Computed values

Within ωB97X-D3(BJ), an intermediate in the gas-phase exchange of ligands between Rh(CH$_{2}$CHCH$_{2}$)$_{3}$ and BCl$_{3}$ to give Rh(CH$_{2}$CHCH$_{2}$)$_{2}$Cl and BCl$_{2}$CH$_{2}$CHCH$_{2}$ (S = 0, new bonds formed and old bonds not yet broken) is found to have a Rh–C distance (bond broken in the reaction) of 2.33 Å, a Mayer bond index of the Rh-C bond that the reaction cleaves of 0.83, a B–Cl distance (bond broken in the reaction) of 1.97 Å, a Mayer bond index of the B-Cl bond that the reaction cleaves of 0.75, a r(Rh–Cl) for the bond made in the reaction of 2.46 Å and a Mayer bond order for the rhodium–chlorine bond established in the course of the reaction of 0.53.

the gas-phase ligand exchange Rh(CH2CHCH2)(CO)2 + SiH2Cl2 → RhCl(CO)2 + SiH2ClCH2CHCH2 was studied in ωB97X-D3(BJ), where its length of the reacting Rh–C bond in the first reactant equals 2.17 Å, its first-reactant Mayer bond order for the Rh–C bond that undergoes reaction equals 1.51, its Hirshfeld partial charge on the Rh atom of the first reactant equals 0.16 e, its length of the reacting Si–Cl bond in the second reactant equals 2.04 Å, its Mayer bond order (MBO) of the reactive Si–Cl bond in the second reactant equals 1.18 and its Hirshfeld partial charge on the Si atom of the second reactant equals 0.35 e.

the gas-phase protolysis Rh(cod)Cp + N2H4 → Rh(NH2NH)(cod) + CpH (cod: 1,5-cyclooctadiene) was studied in ωB97X-D3(BJ), where its length of the reacting Rh–C bond in the first reactant equals 2.22 Å, its first-reactant Mayer bond order for the Rh–C bond that undergoes reaction equals 1.81, its Hirshfeld partial charge on the Rh atom of the first reactant equals 0.35 e, its length of the reacting H–N bond in the second reactant equals 1.02 Å and its Mayer bond order (MBO) of the reactive H–N bond in the second reactant equals 0.99.

Within ωB97X-D3(BJ), gaseous Rh(CO) (name: carbonylrhodium) is found to have a distance between the rhodium and carbon atoms of 1.833 Å.

the gas-phase protolysis Rh(CH2CHCH2)3 + (CH3)3CNH2 → Rh((CH3)3CNH)(CH2CHCH2)2 + CH3CHCH2 was studied in ωB97X-D3(BJ), where its length of the reacting Rh–C bond in the first reactant equals 2.13 Å, its first-reactant Mayer bond order for the Rh–C bond that undergoes reaction equals 1.77, its Hirshfeld partial charge on the Rh atom of the first reactant equals 0.39 e, its length of the reacting H–N bond in the second reactant equals 1.02 Å and its Mayer bond order (MBO) of the reactive H–N bond in the second reactant equals 0.99.

Within ωB97X-D3(BJ), an intermediate of the gas-phase silylation Rh(CH2CHCHCH2)Cp + SiH4 → Rh(CH2CHCHCH2)(SiH3) + CpH (singlet, whose only reacting bonds are the old Rh-C and the new Rh-Si, off the path) is found to have a Rh–C distance (bond broken in the reaction) of 2.18 Å, a Mayer bond index of the Rh-C bond that the reaction cleaves of 1.88, a H–Si distance (bond broken in the reaction) of 2.16 Å, a Mayer bond index of the H-Si bond that the reaction cleaves of 0.20, a r(Rh–Si) for the bond made in the reaction of 2.30 Å and a Mayer bond order for the rhodium–silicon bond established in the course of the reaction of 0.83.

the transition state of the gas-phase protolysis Rh(C2H4)2Cp + CH3OH → Rh(C2H4)2(CH3O) + CpH (singlet path) was studied in ωB97X-D3(BJ), where its breaking Rh–C bond length equals 2.40 Å, its bond order (Mayer) of the Rh–C bond undergoing cleavage equals 0.59, its breaking H–O bond length equals 1.42 Å, its bond order (Mayer) of the H–O bond undergoing cleavage equals 0.22, its Rh···O separation in the nascent bond equals 2.02 Å and its MBO of the forming Rh–O bond equals 0.41.

gaseous Rh(CO)3(NO) (name: tricarbonyl(nitrosyl)rhodium) was studied in ωB97X-D3(BJ), where its central atom–ligand distance d(Rh–C) equals 1.978 Å, its distance between the rhodium and nitrogen atoms equals 1.771 Å, its smallest C–Rh–C bond angle equals 99 deg, its maximum C-Rh-C angle equals 100 deg, its θ$_{min}$(C–Rh–N) equals 118 deg and its largest carbon–rhodium–nitrogen bond angle equals 119 deg.

an intermediate of the gas-phase silylation Rh(EtCp)(chd) + SiH4 → Rh(SiH3)(chd) + EtCpH (singlet, whose only reacting bonds are the old Rh-C and the new Rh-Si; EtCpH: 1-ethylcyclopentadiene, chd: 1,3-cyclohexadiene) was studied in ωB97X-D3(BJ), where its Rh–C distance (bond broken in the reaction) equals 2.18 Å, its Mayer bond index of the Rh-C bond that the reaction cleaves equals 1.83, its H–Si distance (bond broken in the reaction) equals 2.15 Å, its Mayer bond index of the H-Si bond that the reaction cleaves equals 0.20, its r(Rh–Si) for the bond made in the reaction equals 2.29 Å and its Mayer bond order for the rhodium–silicon bond established in the course of the reaction equals 0.84.

Within ωB97X-D3(BJ), gaseous Rh(CO)4⁻ (singlet, anion of: tetracarbonylrhodium) is found to have a central atom–ligand distance d(Rh–C) of 1.917 Å, a smallest C–Rh–C bond angle of 109 deg and a maximum C-Rh-C angle of 110 deg.

the gas-phase ligand exchange Rh(CH2CHCH2)3 + Al(CH3)3 → Rh(CH2CHCH2)2(CH3) + Al(CH2CHCH2)(CH3)2 was studied in ωB97X-D3(BJ), where its length of the reacting Rh–C bond in the first reactant equals 2.13 Å, its first-reactant Mayer bond order for the Rh–C bond that undergoes reaction equals 1.77, its Hirshfeld partial charge on the Rh atom of the first reactant equals 0.39 e, its length of the reacting Al–C bond in the second reactant equals 1.96 Å, its Mayer bond order (MBO) of the reactive Al–C bond in the second reactant equals 1.05 and its Hirshfeld partial charge on the Al atom of the second reactant equals 0.59 e.

the activated complex in the gas-phase protolytic reaction Rh(CH$_{2}$CHCH$_{2}$)$_{3}$ + CH$_{3}$CH(CH$_{3}$)OH → Rh(CH$_{3}$CH(CH$_{3}$)O)(CH$_{2}$CHCH$_{2}$)$_{2}$ + CH$_{3}$CHCH$_{2}$ (singlet pathway) was studied in ωB97X-D3(BJ), where its breaking Rh–C bond length equals 2.30 Å, its bond order (Mayer) of the Rh–C bond undergoing cleavage equals 0.71, its breaking H–O bond length equals 1.27 Å, its bond order (Mayer) of the H–O bond undergoing cleavage equals 0.36, its Rh···O separation in the nascent bond equals 2.14 Å and its MBO of the forming Rh–O bond equals 0.39.